1. tetragonal Mg4AuV3O12 in I-42d, no. 122: HSE06 hybrid DFT net spin moment 0.00 μB per atom
2. orthorhombic KNaTeS2 in Cmc2_1, no. 36: r2SCAN+rVV10 net spin moment 0.00 μB per atom